Calculated properties

DFT (PBEsol) run on chlorine atom replacing ruthenium at the Σ3 [1-10](112) symmetric tilt grain boundary in RuAl of CsCl type, one impurity atom per 0.87 nm² (remark: not checked against measurements) finished: minimum segregation energy over all sites, relative to a substitutional site in bulk RuAl (negative if bound) = -0.92 eV